DFT results

Q: What does revTPSS give for a neutral Hf monovacancy (next to 6 Se) in Hf2Sn2S3Se5 (space group P3m1, no. 156) (36-atom cell, from the pure elements) (remark: doubtful: it includes the strain energy of another functional's geometry)?
A: The ΔEf is 7.40 eV.

Q: What does PBEsol give for a neutral Au monovacancy (site 2 of 4) in AuAgIn intermetallic (space group P3m1, no. 156) (48-atom cell, from the pure elements)?
A: The ΔEf is 0.53 eV.

Q: What does MACE-MPA-0 (machine-learned potential) give for a neutral Te-on-Ti antisite in titanium telluride (Ti3Te) (space group Pm-3n, no. 223) (32-atom cell, Ti-rich)?
A: The ΔEf is 1.71 eV.

Task: estimate the r²SCAN result for the neutral Li interstitial in In4As3Sb (space group Pmm2, no. 25) (32-atom cell, from the pure elements) (remark: doubtful: the k-mesh, or the interpolation on it, may be too coarse).
Answer: ΔEf -0.52 eV

Task: estimate the PBEsol result for a neutral N monovacancy (3-fold site) in strontium hafnium nitride (SrHf3N4) (space group P63/mmc, no. 194) (48-atom cell, from the pure elements).
Answer: ΔEf 3.86 eV

Q: What does PBEsol give for a neutral Ag vacancy in Ba8RhPtAg2 (space group P2/m) (24-atom cell, from the pure elements)?
A: The ΔEf is 0.19 eV.

Q: What does PBEsol give for the neutral C interstitial in Mo5RuAl2 intermetallic (space group P-4m2, no. 115) (32-atom cell, from the pure elements) (remark: doubtful: a label or description may not fit the structure that was computed)?
A: The ΔEf is 2.64 eV.

Task: estimate the PBEsol result for a neutral Sn monovacancy in potassium calcium tin oxide (K2CaSnO4) (space group P2/m, no. 10) (32-atom cell, from the pure elements).
Answer: ΔEf 10.25 eV

Task: estimate the r²SCAN result for a neutral Se monovacancy (next to 2 Mo and 1 Nb) in a sheet of niobium molybdenum selenide (NbMoSe4) (36-atom cell, from the pure elements).
Answer: ΔEf 2.53 eV

Task: estimate the PBEsol result for a neutral Mg vacancy (site 2 of 3) in Mg5MnS6 (space group C2/m) (36-atom cell, from the pure elements).
Answer: ΔEf 3.15 eV

Task: estimate the SevenNet-l3i5 (machine-learned potential) result for a neutral Nb monovacancy (site 2 of 3) in Nb3Mo4 intermetallic (space group R3m, no. 160) (28-atom cell, Mo-rich).
Answer: ΔEf 2.35 eV

Task: estimate the r²SCAN result for a neutral vanadium monovacancy in vanadium molybdenum germanide (V2MoGe6) (space group C222, no. 21) (36-atom cell, from the pure elements).
Answer: ΔEf 1.91 eV

Task: estimate the mBEEF result for a neutral Xe interstitial in Y8Te (space group P-62m) (27-atom cell, Y-rich) (remark: doubtful: it includes the strain energy of another functional's geometry).
Answer: ΔEf 4.86 eV

Q: What does PET-OMat-S (machine-learned potential) give for neutral interstitial H in Ca2AsH (space group Cmcm, no. 63) (32-atom cell, from the pure elements)?
A: The ΔEf is 0.79 eV.

Q: What does N12 give for a neutral Sc vacancy (8-fold site) in Sc3HfCu2 (space group P4/mmm) (24-atom cell, from the pure elements) (remark: doubtful: it includes the strain energy of another functional's geometry)?
A: The ΔEf is 2.56 eV.

Q: What does LDA give for a neutral Sb vacancy (3-fold site) in Sb4O5Br2 (space group P21/c) (44-atom cell, from the pure elements) (remark: doubtful: it includes the strain energy of another functional's geometry)?
A: The ΔEf is 4.66 eV.